Simulation summary

At the B3LYP-D4/C-PCM level, the second transition state in the aqueous cleavage of the Ge-Ge bond of GeH2F-GeH3 (a cluster model of germanium) by water (3 further explicit waters, in pure water, associative path; at this point: Ge-Ge breaks) shows a Ge–Ge distance to the leaving group of 3.350 Å and a magnitude of the imaginary frequency ν‡ of 45 cm-1.
According to B3LYP-D4/C-PCM, the transition state in the aqueous oxidation of the Ge-Ge bond of Ge(GeH3)(SiH3)(OH)-GeH3 (a cluster model of SiGe) by HO2⁻ (3 further explicit waters, etchant at 1 mol/L, one-step oxidation; at this point: 2 Ge-O bonds form, Ge-Ge breaks, O-O breaks and H transfer) has a Ge–Ge distance to the leaving group of 2.644 Å, a magnitude of the imaginary frequency ν‡ of 488 cm-1, a forming Ge–O bond distance of 1.914 Å and an attack angle relative to the bond to the leaving group of 64 °.
At the B3LYP-D4/C-PCM level, the second transition state in the aqueous cleavage of the Ge-Ge bond of GeH(SiH3)2-GeH3 (a cluster model of SiGe) by water (3 further explicit waters, in pure water, direct path with no adduct; at this point: H transfer) shows a Ge–Ge distance to the leaving group of 4.120 Å and a magnitude of the imaginary frequency ν‡ of 834 cm-1.
At the B3LYP-D4/C-PCM level, the intermediate in the aqueous cleavage of the Ge-Ge bond of Ge(GeH3)2(OH)-GeH3 (a cluster model of germanium) by HF (3 further explicit waters, etchant at 1 mol/L, direct path with no adduct; at this point: with the bond broken and a new group on the center) shows a Ge–Ge distance to the leaving group of 4.305 Å, a Ge–F bond distance (new bond) of 1.843 Å and an angle between the newly formed bond and the leaving-group bond of 84 °.
At the B3LYP-D4/C-PCM level, the transition state in the aqueous cleavage of the Ge-Ge bond of GeH2(GeH3)-GeH3 (a cluster model of germanium) by HF with H3O⁺ (3 further explicit waters, etchant at 1 mol/L, its parts already together, direct path with no adduct; at this point: Ge-F forms, Ge-Ge breaks and 3 H transfers) shows a Ge–Ge distance to the leaving group of 3.302 Å, a magnitude of the imaginary frequency ν‡ of 221 cm-1, a forming Ge–F bond distance of 1.881 Å and an attack angle relative to the bond to the leaving group of 167 °.
At the B3LYP-D4/C-PCM level, the third intermediate in the aqueous cleavage of the Ge-Ge bond of GeH2(OH)-GeH3 (a cluster model of germanium) by F⁻ (3 further explicit waters, etchant at 1 mol/L, associative path; at this point: with the bond broken and a new group on the center) shows a Ge–Ge distance to the leaving group of 4.248 Å, a Ge–F bond distance (new bond) of 1.849 Å and an angle between the newly formed bond and the leaving-group bond of 125 °.
According to B3LYP-D4/C-PCM, the second transition state in the aqueous cleavage of the Ge-Ge bond of Ge(GeH3)F2-GeH3 (a cluster model of germanium) by F⁻ (3 further explicit waters, etchant at 1 mol/L, associative path; at this point: Ge-O forms) has a Ge–Ge distance to the leaving group of 2.480 Å, a magnitude of the imaginary frequency ν‡ of 50 cm-1, a forming Ge–O bond distance of 2.848 Å and an attack angle relative to the bond to the leaving group of 76 °.
At the B3LYP-D4/C-PCM level, the first intermediate in the aqueous cleavage of the Ge-Ge bond of Ge(GeH3)(SiH3)(OH)-GeH3 (a cluster model of SiGe) by HF2⁻ (3 further explicit waters, etchant at 1 mol/L, direct path with no adduct; at this point: with the bond broken and a new group on the center) shows a Ge–Ge distance to the leaving group of 3.692 Å, a Ge–F bond distance (new bond) of 1.838 Å and an angle between the newly formed bond and the leaving-group bond of 169 °.
According to B3LYP-D4/C-PCM, the first intermediate in the aqueous cleavage of the Ge-Ge bond of GeH(GeH3)F-GeH3 (a cluster model of germanium) by water (3 further explicit waters, in pure water, associative path; at this point: adduct) has a Ge–Ge distance to the leaving group of 2.439 Å, a Ge–O bond distance (new bond) of 2.518 Å and an angle between the newly formed bond and the leaving-group bond of 85 °.
At the B3LYP-D4/C-PCM level, the first transition state in the aqueous oxidation of the Ge-Ge bond of Ge(GeH3)2F-GeH3 (a cluster model of germanium) by H2O2 (3 further explicit waters, etchant at 1 mol/L, multistep oxidation; at this point: Ge-O forms and 2 H transfers) shows a Ge–Ge distance to the leaving group of 2.442 Å, a magnitude of the imaginary frequency ν‡ of 272 cm-1, a forming Ge–O bond distance of 2.191 Å and an attack angle relative to the bond to the leaving group of 89 °.
At the B3LYP-D4/C-PCM level, the first transition state in the aqueous cleavage of the Ge-Ge bond of GeH(GeH3)(SiH3)-GeH3 (a cluster model of SiGe) by water (3 further explicit waters, in pure water, direct path with no adduct; at this point: 2 Ge-O bonds form and Ge-Ge breaks) shows a Ge–Ge distance to the leaving group of 3.991 Å and a magnitude of the imaginary frequency ν‡ of 48 cm-1.
According to B3LYP-D4/C-PCM, the second transition state in the aqueous oxidation of the Ge-Ge bond of Ge(GeH3)(SiH3)(OH)-GeH3 (a cluster model of SiGe) by H2O2 (3 further explicit waters, etchant at 1 mol/L, multistep oxidation; at this point: Ge-O forms, Ge-Ge breaks, O-O breaks and H transfer) has a Ge–Ge distance to the leaving group of 2.621 Å and a magnitude of the imaginary frequency ν‡ of 367 cm-1.
According to B3LYP-D4/C-PCM, the intermediate in the aqueous oxidation of the Ge-Ge bond of GeH(OH)2-GeH3 (a cluster model of germanium) by H2O2 (3 further explicit waters, etchant at 1 mol/L, multistep oxidation; at this point: adduct) has a Ge–Ge distance to the leaving group of 2.459 Å.
At the B3LYP-D4/C-PCM level, the intermediate in the aqueous cleavage of the Ge-Ge bond of Ge(GeH3)(OH)2-GeH3 (a cluster model of germanium) by water (helped by H3PO4) (3 further explicit waters, etchant at 1 mol/L, direct path with no adduct; at this point: with the bond broken and a new group on the center) shows a Ge–Ge distance to the leaving group of 4.276 Å.
According to B3LYP-D4/C-PCM, the first transition state in the aqueous cleavage of the Ge-Ge bond of Ge(GeH3)(OH)2-GeH3 (a cluster model of germanium) by water (helped by F⁻) (3 further explicit waters, etchant at 1 mol/L, direct path with no adduct; at this point: Ge-O forms, Ge-Ge breaks and H transfer) has a Ge–Ge distance to the leaving group of 3.408 Å, a magnitude of the imaginary frequency ν‡ of 44 cm-1, a forming Ge–O bond distance of 1.834 Å and an attack angle relative to the bond to the leaving group of 170 °.
At the B3LYP-D4/C-PCM level, the first transition state in the aqueous oxidation of the Ge-Ge bond of Ge(GeH3)(OH)2-GeH3 (a cluster model of germanium) by HOCl (3 further explicit waters, etchant at 1 mol/L, multistep oxidation; at this point: Ge-O forms and 3 H transfers) shows a Ge–Ge distance to the leaving group of 2.449 Å, a magnitude of the imaginary frequency ν‡ of 576 cm-1, a forming Ge–O bond distance of 2.241 Å and an attack angle relative to the bond to the leaving group of 83 °.
According to B3LYP-D4/C-PCM, the intermediate in the aqueous cleavage of the Ge-Ge bond of GeH2(GeH3)-GeH3 (a cluster model of germanium) by OH⁻ with N(CH3)4⁺ (3 further explicit waters, etchant at 1 mol/L, its parts already together, direct path with no adduct; at this point: with the bond broken and a new group on the center) has a Ge–Ge distance to the leaving group of 4.400 Å, a Ge–O bond distance (new bond) of 1.838 Å and an angle between the newly formed bond and the leaving-group bond of 44 °.
At the B3LYP-D4/C-PCM level, the fourth transition state in the aqueous cleavage of the Ge-Ge bond of GeH2(OH)-GeH3 (a cluster model of germanium) by F⁻ (3 further explicit waters, etchant at 1 mol/L, associative path; at this point: H transfer) shows a Ge–Ge distance to the leaving group of 4.334 Å and a magnitude of the imaginary frequency ν‡ of 1383 cm-1.
According to B3LYP-D4/C-PCM, the second intermediate in the aqueous cleavage of the Ge-Ge bond of Ge(GeH3)(OH)2-GeH3 (a cluster model of germanium) by water (helped by F⁻) (3 further explicit waters, etchant at 1 mol/L, direct path with no adduct; at this point: with the bond broken and a new group on the center) has a Ge–Ge distance to the leaving group of 4.268 Å.
According to B3LYP-D4/C-PCM, the second transition state in the aqueous cleavage of the Ge-Ge bond of Ge(GeH3)2(OH)-GeH3 (a cluster model of germanium) by HF2⁻ (3 further explicit waters, etchant at 1 mol/L, direct path with no adduct; at this point: 3 H transfers) has a Ge–Ge distance to the leaving group of 4.142 Å and a magnitude of the imaginary frequency ν‡ of 1386 cm-1.
According to B3LYP-D4/C-PCM, the second transition state in the aqueous cleavage of the Ge-Ge bond of Ge(GeH3)(OH)2-GeH3 (a cluster model of germanium) by HF (3 further explicit waters, etchant at 1 mol/L, associative path; at this point: Ge-Ge breaks) has a Ge–Ge distance to the leaving group of 3.616 Å and a magnitude of the imaginary frequency ν‡ of 39 cm-1.
According to B3LYP-D4/C-PCM, the fourth transition state in the aqueous cleavage of the Ge-Ge bond of GeF3-GeH3 (a cluster model of germanium) by F⁻ (3 further explicit waters, etchant at 1 mol/L, associative path; at this point: 2 H transfers) has a Ge–Ge distance to the leaving group of 4.433 Å and a magnitude of the imaginary frequency ν‡ of 680 cm-1.
According to B3LYP-D4/C-PCM, the first transition state in the aqueous cleavage of the Ge-Ge bond of Ge(GeH3)(OH)2-GeH3 (a cluster model of germanium) by OH⁻ with N(CH3)4⁺ (3 further explicit waters, etchant at 1 mol/L, its parts already together, associative path; at this point: Ge-O forms) has a Ge–Ge distance to the leaving group of 2.445 Å, a magnitude of the imaginary frequency ν‡ of 42 cm-1, a forming Ge–O bond distance of 3.112 Å and an attack angle relative to the bond to the leaving group of 76 °.
According to B3LYP-D4/C-PCM, the second transition state in the aqueous cleavage of the Ge-Ge bond of GeH(SiH3)2-GeH3 (a cluster model of SiGe) by F⁻ (3 further explicit waters, etchant at 1 mol/L, direct path with no adduct; at this point: H transfer) has a Ge–Ge distance to the leaving group of 4.273 Å and a magnitude of the imaginary frequency ν‡ of 1358 cm-1.